{"formula": "Sm2BiO2", "sg": "I4/mmm", "case": "(101) surface, ending in half a plane of Bi over O", "xc": "r2SCAN", "surface energy [J/m²]": 0.8}
{"formula": "BaAl2Se4(011) slab", "sg": "Cccm", "case": "outermost layer 2 Se, subsurface BaAl2", "xc": "r²SCAN+rVV10", "surface energy [J/m²]": 0.3}
{"formula": "zinc silicate phase III(210) slab", "case": "outermost layer O, subsurface Zn and O", "xc": "r2SCAN", "surface energy [J/m²]": 0.8}
{"formula": "LaTiAsO2(100) slab", "sg": "Cmcm", "case": "outermost layer LaTiAsO2, subsurface LaTiAsO2", "xc": "r2SCAN", "surface energy [J/m²]": 1.0}
{"formula": "YScN2(21-34) slab", "sg": "R-3m", "case": "outermost layer YScN2, subsurface YScN2", "xc": "r2SCAN", "surface energy [J/m²]": 1.8}
{"formula": "calcium carbonate (CaCO3)", "sg": "P-1", "case": "(-111)-oriented surface, outermost layer 2 O, subsurface O", "xc": "r2SCAN", "surface energy [J/m²]": 0.5, "experiment": "CaCO3 (R-3c): surface energy = 0.23 J/m² (experimental)"}
{"formula": "orthorhombic lanthanum dititanate(110) slab", "sg": "Cmc21", "case": "outermost layer O, subsurface Ti and O", "xc": "r2SCAN", "surface energy [J/m²]": 1.1}
{"formula": "NaCl-type manganese mononitride(100) slab", "case": "outermost layer MnN, subsurface MnN", "xc": "r2SCAN", "surface energy [J/m²]": 1.0}
{"formula": "Be2Ge2As3P", "sg": "C2", "case": "(100) surface, ending in half a plane of As over BeGe", "xc": "r2SCAN", "surface energy [J/m²]": 1.1}
{"formula": "SiTe3(001) slab", "sg": "Pnma", "case": "outermost layer 2 Te (out of SiTe3), subsurface SiTe (out of SiTe3) and SiTe3", "xc": "r²SCAN+rVV10", "surface energy [J/m²]": 0.4}
{"formula": "iron(III) tantalate (FeTaO4)", "sg": "P2/c", "case": "(011)-oriented surface, outermost layer O, subsurface Fe", "xc": "r²SCAN+U", "surface energy [J/m²]": 1.2}
{"formula": "In4As3Te(001) slab", "sg": "I-42m", "case": "outermost layer a half layer of As, subsurface 2 In", "xc": "r²SCAN+rVV10", "surface energy [J/m²]": 0.6}
{"formula": "CrP", "sg": "Pnma", "case": "(101) surface, ending in P over CrP", "xc": "r2SCAN", "surface energy [J/m²]": 1.4}
{"formula": "purple plague (AuAl2)", "sg": "Fm-3m", "case": "(111) surface, ending in Al over Au", "xc": "r2SCAN", "surface energy [J/m²]": 1.2}
{"formula": "U4Al7Si5", "sg": "I4/mmm", "case": "(112) surface, ending in U4Al7Si5 over U4Al7Si5", "xc": "r2SCAN", "surface energy [J/m²]": 1.4}
{"formula": "strontium sulfide (SrS)", "sg": "Pm-3m", "case": "(211)-oriented surface, outermost layer SrS, subsurface SrS", "xc": "r2SCAN", "surface energy [J/m²]": 0.5}
{"formula": "In2Se", "sg": "Pnnm", "case": "(010) surface, ending in half a plane of In over Se, In, In, Se, In, In, Se, In, In, Se and 2 In", "xc": "r²SCAN+rVV10", "surface energy [J/m²]": 0.3}
{"formula": "titanium diantimonide (TiSb2)", "sg": "I4/mcm", "case": "(101)-oriented surface, outermost layer Sb, subsurface Ti", "xc": "r2SCAN", "surface energy [J/m²]": 0.9}
{"formula": "Sb2Se(0001) slab", "sg": "P-3m1", "case": "outermost layer Sb, subsurface Sb and Se", "xc": "r²SCAN+rVV10", "surface energy [J/m²]": 0.2}
{"formula": "Cu4Ge(110) slab", "sg": "I4/m", "case": "outermost layer a half layer of Ge, subsurface Cu", "xc": "r2SCAN", "surface energy [J/m²]": 1.3}
{"formula": "Ni3Al7", "sg": "Im-3m", "case": "(100) surface, ending in half a plane of Al over NiAl4", "xc": "r2SCAN", "surface energy [J/m²]": 1.7}
{"formula": "Pt6B(110) slab", "sg": "C2/c", "case": "outermost layer Pt, subsurface B, Pt and Pt", "xc": "r2SCAN", "surface energy [J/m²]": 1.9}
{"formula": "YPt2Sn(10-10) slab", "sg": "P63/mmc", "case": "outermost layer a half layer of Sn, subsurface YPt2", "xc": "r2SCAN", "surface energy [J/m²]": 1.4}
{"formula": "Bi2SeS2(011) slab", "sg": "Immm", "case": "outermost layer S, subsurface Bi", "xc": "r²SCAN+rVV10", "surface energy [J/m²]": 0.3}